{"compound": "Fe₅Si₃", "space_group": "Cmmm", "method": "DFT (PBEsol)", "calculated energy gap [eV]": 0.0, "measured": "Fe5Si3 (P63/mcm): band gap 0 eV (metallic, no gap)"}
{"compound": "KAu2AsSe4", "space_group": "I222", "method": "PBE0", "calculated energy gap [eV]": 1.9}
{"compound": "ScAl2", "space_group": "P63/mmc", "system": "(10-10) surface, 13.8 Å film", "method": "HISS", "calculated energy gap [eV]": 0.0, "measured": "bulk ScAl2 (C15 (Cu2Mg type), Fd-3m): band gap 0 eV (a metal, no gap)"}
{"compound": "HfTiGe2O8", "space_group": "Imm2", "method": "hybrid DFT (HSE06)", "calculated energy gap [eV]": 3.5}
{"compound": "CaPbTe₂", "space_group": "P4/mmm", "method": "MS0", "calculated energy gap [eV]": 1.0}
{"compound": "Ga₂BN₂P", "space_group": "Imm2", "system": "(100) slab, 8.0 Å film", "method": "hybrid DFT (HSE06)", "calculated energy gap [eV]": 2.3}
{"compound": "Te₂Se", "space_group": "P6₃mc", "system": "sheet, 4 layers", "method": "HSE06+D3(BJ)", "remark": "doubtful: the gap is so narrow that the bands may be crossed or inverted", "calculated energy gap [eV]": 0.0}
{"compound": "Pd5Cu4", "space_group": "I4/mmm", "system": "(110) surface, 22.7 Å film", "method": "DFT (PBEsol)", "calculated energy gap [eV]": 0.0}
{"compound": "Pb₅SSe₄", "space_group": "I4/m", "method": "WC", "calculated energy gap [eV]": 0.4}
{"compound": "FeCuO", "space_group": "P4/nmm", "system": "(110) surface, 8.0 Å film", "method": "optPBE-vdW", "remark": "not the ground state", "calculated energy gap [eV]": 0.0}
{"compound": "Sc₂LiGa₂", "space_group": "P4/mbm", "method": "HSE12s", "calculated energy gap [eV]": 0.0}
{"compound": "Ru2IrO6", "space_group": "P-3m1", "system": "(0001) surface, 8.2 Å film", "method": "hybrid DFT (HSE06)", "calculated energy gap [eV]": 0.0}
{"compound": "Ga₅PAs₃Sb", "space_group": "Imm2", "method": "hybrid DFT (HSE06)", "calculated energy gap [eV]": 1.1}
{"compound": "La2Bi2O4IBr3", "space_group": "I4mm", "method": "vdW-DF-C09", "calculated energy gap [eV]": 2.0}
{"compound": "Ga₄AlP₃As₂", "space_group": "R3m", "system": "(11-20) slab, 5.9 Å film", "method": "hybrid DFT (HSE06)", "calculated energy gap [eV]": 1.0}
{"compound": "MgHg₂Te₃", "space_group": "Imm2", "system": "(010) slab, 13.8 Å film", "method": "hybrid DFT (HSE06)", "calculated energy gap [eV]": 1.5}
{"compound": "Ge₃SeTe₂", "space_group": "P3m1", "system": "(11-20) slab, 8.2 Å film", "method": "hybrid DFT (HSE06)", "calculated energy gap [eV]": 1.2}
{"compound": "Ga₂AlPAs₂", "space_group": "Imm2", "system": "(010) slab, 17.8 Å film", "method": "DFT (r2SCAN)", "calculated energy gap [eV]": 1.2}
{"compound": "PtAg", "space_group": "Pmmn", "system": "(010) slab, 7.1 Å film", "method": "DFT (LDA)", "calculated energy gap [eV]": 0.0}
{"compound": "Zr2Pt2GeSi", "space_group": "R3m", "method": "rev-vdW-DF2", "calculated energy gap [eV]": 1.3}
{"compound": "Y₃AuZn₂", "space_group": "P-3m1", "method": "HSE12", "calculated energy gap [eV]": 0.0}
{"compound": "Al3PAsSb", "space_group": "C2221", "system": "(110) surface, 11.0 Å film", "method": "hybrid DFT (HSE06)", "calculated energy gap [eV]": 0.6}
{"compound": "MgPtCuIn", "space_group": "F-43m", "method": "hybrid DFT (HSE06)", "calculated energy gap [eV]": 0.0}
{"compound": "Ra2AuO3", "space_group": "Immm", "system": "(001) surface, 6.7 Å film", "method": "r²SCAN+SOC", "calculated energy gap [eV]": 0.0}